r2SCAN shifted to the HSE06 gap run on Al₂GeS₄ (space group Cccm) finished: long-wavelength limit of the optical refractive index n_∞ = 2.69, high-frequency dielectric constant = 7.24, refractive index at 589 nm = 2.93, birefringence in the long-wavelength limit = 0.160, 589 nm birefringence = 0.259, Abbe value = 8.3
r2SCAN meta-GGA run on Os₂Ge₃ (space group Pbcn) finished: energy above the ground-state hull = 0.0 meV per atom, cohesive energy per atom = 5.63 eV per atom, mass per unit volume = 12.9 g/cc, formation energy per atom including spin-orbit coupling = -0.028 eV per atom [expt.: density 12.82 g/cm³ (orthorhombic, Ru2Si3 type)]
r2SCAN+rVV10 run on C9H8O2S (space group P21) finished: closest C–H contact distance = 1.07 Å, smallest carbon–carbon separation d_min = 1.21 Å, closest O–S contact distance = 1.45 Å
r2SCAN+rVV10 shifted to the HSE06 gap run on RbCuPuS₃ (space group Cmcm) finished: computed absorption onset relative to the band gap = 0.42 eV, optical absorption edge at 10 μm⁻¹ (direct transitions only) = 1.84 eV, theoretical maximum power conversion efficiency of a 0.5 μm thick solar cell from direct absorption = 20.3 %
r2SCAN+U run on BiNiIrO₆ (space group P4₂nm) finished: 5d-projected electron count per Ir site in the occupied bands = 6.3, occupied Ir 5d band center relative to the valence band maximum = -4.23 eV, 2p-projected electron count per O site in the occupied bands = 4.9, occupied O 2p band center relative to the valence band maximum = -3.50 eV
r2SCAN+U run on BiMg₂MnO₆ (space group R3) finished: electric field gradient V_zz at Bi = 11.9 ×10²¹ V/m², EFG asymmetry (Bi) = 0.00, magnitude of the Bi quadrupole coupling constant = 121 MHz, maximum bismuth nuclear quadrupole resonance (NQR) frequency = 20.2 MHz, electric field gradient V_zz at Mn = 0.31 ×10²¹ V/m², EFG asymmetry (Mn) = 0.00
r2SCAN meta-GGA run on Pd₇GaAs₂ (space group I4/mmm) finished: 4s-projected electron count per As site in the occupied bands = 1.6, band center ε_4s − E_F of occupied As states = -12.27 eV, 4p-projected electron count per As site in the occupied bands = 3.5, band center ε_4p − E_F of occupied As states = -4.91 eV
r2SCAN meta-GGA run on BaCeV₂O₈ (space group P3̄m1) finished: density of states effective mass for electrons = 46 m_0, N_C (300 K) = 7.9e+21 cm⁻³, gap to the next-higher conduction band = 0.11 eV, hole effective mass = 2.2 m_0, hole DOS effective mass = 3.7 m_0, valence band effective density of states N_v at 300 K = 1.8e+20 cm⁻³
r2SCAN meta-GGA run on MgHfRh₂ (space group P4/mmm) finished: reflectance at a wavelength of 450 nm = 50 %, reflectance at a wavelength of 550 nm = 51 %, reflectance at a wavelength of 633 nm = 54 %, reflectance at a wavelength of 650 nm = 55 %
r2SCAN meta-GGA run on Sr₃Mg₂Al₉ (space group Immm) finished: ħω_p = 3.71 eV, square root of the mean-square Fermi velocity = 5.77 ×10⁵ m/s, product of electrical resistivity ρ and carrier mean free path λ = 22.6 ×10⁻¹⁶ Ω m², plasma frequency along the direction where it is lowest = 3.09 eV, maximum plasma frequency = 4.33 eV, best-axis ρλ = 19.0 ×10⁻¹⁶ Ω m²
r2SCAN meta-GGA run on Ag₂WO₂F₄ (space group Pbcn) finished: energy above the ground-state hull = 0.0 meV per atom, cohesive energy per atom = 4.55 eV per atom, mass per unit volume = 6.15 g/cc, formation energy per atom including spin-orbit coupling = -1.994 eV per atom
r2SCAN+rVV10 run on Rb₃La₂NdS₆ (space group C2/m) finished: electric field gradient V_zz at La = 6.08 ×10²¹ V/m², EFG asymmetry (La) = 0.00, magnitude of the La quadrupole coupling constant = 30.3 MHz, maximum lanthanum nuclear quadrupole resonance (NQR) frequency = 6.49 MHz